First-principles data

- amorphous InGaZnO4 of low density (5.53 g/cm³), In atom (bonded to 5 O; 3.73 Å from the defect) at interstitial H (charge -1; as H on metal; nearest metals Zn at 1.6 Å, In at 2.0 Å, Zn at 3.2 Å, Zn at 3.3 Å and In at 3.7 Å): r2SCAN (remark: not checked against measurements; a learned potential made the glass; usually not the lowest form at this charge; without the cell's charged background, about 0.2 eV higher per unit of positive charge; with the core hole its sign may differ) initial-state chemical shift of the In 1s binding energy from its mean in the defect-free film 0.01 eV, initial-state In 1s core-level binding energy shift relative to the same atom in the defect-free structure -0.20 eV